Computed values

- NiCo7 [P-6m2], double counting: fixed, bands: pbesol, kelvin: 600: PBEsol+DMFT at 600 K with a fixed double counting, paramagnetic, with an assumed rate for phonons paramagnet's resistivity at 600 K by DMFT 37 μΩ cm, paramagnet's Seebeck coefficient at 600 K by DMFT 4 μV/K
- FeTe [Cmme], j: 0.74, double counting: fixed, bands: r2scan, kelvin: 600: r2SCAN+DMFT at 600 K with J = 0.74 eV and a fixed double counting, paramagnetic, with an assumed rate for phonons paramagnet's resistivity at 600 K by DMFT 444 μΩ cm
- Ni2CuO4 [Fd-3m], double counting: fixed, bands: r2scan, kelvin: 600: r2SCAN+DMFT at 600 K with a fixed double counting, paramagnetic, with an assumed rate for phonons paramagnet's resistivity at 600 K by DMFT 169 μΩ cm
- Heusler Co2TiSn [Fm-3m], double counting: fixed, bands: pbesol, kelvin: 600: PBEsol+DMFT at 600 K with a fixed double counting, paramagnetic, with an assumed rate for phonons paramagnet's resistivity at 600 K by DMFT 167 μΩ cm, paramagnet's Seebeck coefficient at 600 K by DMFT -34 μV/K
- ReNbCrBa2KO9 [P3m1], double counting: fixed, bands: r2scan, kelvin: 600: r2SCAN+DMFT at 600 K with a fixed double counting, paramagnetic, with an assumed rate for phonons paramagnet's resistivity at 600 K by DMFT 349 μΩ cm
- Co3Pt [Pm-3m], u: 6.9, double counting: fixed, bands: r2scan, kelvin: 600: r2SCAN+DMFT at 600 K with U = 6.9 eV and a fixed double counting, paramagnetic, with an assumed rate for phonons paramagnet's resistivity at 600 K by DMFT 25 μΩ cm
- Na2Ni2Co3AlO12 [C2/m], double counting: fixed, bands: r2scan, kelvin: 600: r2SCAN+DMFT at 600 K with a fixed double counting, paramagnetic, with an assumed rate for phonons (remark: with mostly assumed scattering) paramagnet's resistivity at 600 K by DMFT 830 μΩ cm
- VO2 [Pbcn], j: 0.9, double counting: following, bands: r2scan, kelvin: 600: r2SCAN+DMFT at 600 K with J = 0.9 eV, paramagnetic, with an assumed rate for phonons paramagnet's resistivity at 600 K by DMFT 377 μΩ cm
- Co2TaSn [Fm-3m], j: 1.2, double counting: fixed, bands: r2scan, kelvin: 600: r2SCAN+DMFT at 600 K with J = 1.2 eV and a fixed double counting, paramagnetic, with an assumed rate for phonons paramagnet's resistivity at 600 K by DMFT 132 μΩ cm
- Mg2MnCu3Sb3 [Imm2], double counting: following, bands: r2scan, kelvin: 600: r2SCAN+DMFT at 600 K with no U on the anions, paramagnetic, with an assumed rate for phonons (remark: with mostly assumed scattering) paramagnet's resistivity at 600 K by DMFT 331 μΩ cm, paramagnet's Seebeck coefficient at 600 K by DMFT 10 μV/K
- TcIrMg2O6 [Pc], u: 4.0, double counting: following, bands: r2scan, kelvin: 600: r2SCAN+DMFT at 600 K with U = 4 eV, paramagnetic, with an assumed rate for phonons (remark: with mostly assumed scattering) paramagnet's resistivity at 600 K by DMFT 317 μΩ cm, paramagnet's Seebeck coefficient at 600 K by DMFT 31 μV/K
- V4O5 [I4/m], double counting: following, bands: pbesol, kelvin: 600: PBEsol+DMFT at 600 K, paramagnetic, with an assumed rate for phonons paramagnet's resistivity at 600 K by DMFT 314 μΩ cm, paramagnet's Seebeck coefficient at 600 K by DMFT 43 μV/K